DFT results

optB88-vdW//rev-vdW-DF2 run on elementary step ScBr* + H* ⟶ Sc* + HBr* on Al/Sc-terminated Al3Sc(111) (remark: the same calculation in rev-vdW-DF2 missed its lab check; no saddle, and the path may rise further) finished: barrier along the proposed path, relative to the separately adsorbed reactants = 3.08 eV
RPBE//rev-vdW-DF2 run on reaction of adsorbed HI with adsorbed O to give adsorbed OH and adsorbed I on the (110) surface of NiAl terminated by both Al and Ni (remark: no saddle, as the path falls straight to the products) finished: barrier along the proposed path, relative to the separately adsorbed reactants = 0.03 eV
RPBE//rev-vdW-DF2 run on reaction HCl* + O* → OH* + Cl* on Mo(321) (remark: a lower minimum lies just before the saddle; no saddle was found on the path; the top lies below the separated reactants or products) finished: barrier along the proposed path, relative to the separately adsorbed reactants = -0.28 eV
rev-vdW-DF2 run on Ta(CH3)3Cl2* + AlCl2* → Ta(CH3)3Cl* + AlCl3* on Al3Ta(110) (Al termination) (remark: this method missed its lab check; an adsorbed state has a lower form, perhaps behind a barrier; the barrier may be too low, as DFT didn't follow the whole path; no saddle, as the path falls straight to the products) finished: barrier along the proposed path, relative to the separately adsorbed reactants = 0.33 eV